First-principles data

r2SCAN+rVV10 run on rubidium lead copper chloride (RbPbCuCl6) in C2 finished: volume per atom = 30.0 Å³/atom
DFT (r2SCAN) run on Mn11Si5 in Pm-3m finished: volume per atom = 11.1 Å³/atom
DFT (r2SCAN) run on rubidium lanthanum iridium oxide (Rb2La2IrO7) in R-3c finished: volume per atom = 15.8 Å³/atom
r2SCAN+rVV10 run on zirconium telluride (ZrTe2) in C2/m finished: volume per atom = 31.1 Å³/atom
r2SCAN+rVV10 run on cesium uranium tin selenide (Cs3U3SnSe8) in R-3m finished: volume per atom = 35.0 Å³/atom
r2SCAN+rVV10 run on yttrium nickel telluride (Y5Ni2Te2) in Cmcm finished: volume per atom = 24.7 Å³/atom
DFT (r2SCAN) run on K2Cd2Si2O7 in P-31m finished: volume per atom = 13.0 Å³/atom
r2SCAN+rVV10 run on silver gold tin selenide (Ag2AuSnSe4) in I-42m finished: volume per atom = 26.5 Å³/atom
DFT (r2SCAN) run on Ni5AlAs in P4/mmm finished: volume per atom = 11.8 Å³/atom
DFT (r2SCAN) run on Li-Y-Tl compound Li4Y5Tl4 in I4/m finished: volume per atom = 25.2 Å³/atom
DFT (r2SCAN) run on CaCu4Al8 in I4/mmm finished: volume per atom = 15.1 Å³/atom
r2SCAN+rVV10 run on europium ytterbium iodide (EuYbI4) in P2/m finished: volume per atom = 41.2 Å³/atom
DFT (r2SCAN) run on Mo-Ni-Pt compound Mo2NiPt8 in C2/m finished: volume per atom = 14.9 Å³/atom
r2SCAN+rVV10 run on Ba6As2PN in P21/c finished: volume per atom = 35.0 Å³/atom
r2SCAN+rVV10 run on rubidium potassium lithium bromide (Rb4K3LiBr8) in R-3m finished: volume per atom = 35.6 Å³/atom
DFT (r2SCAN) run on Ta-W-Al compound Ta5W4Al in P4/mmm finished: volume per atom = 16.8 Å³/atom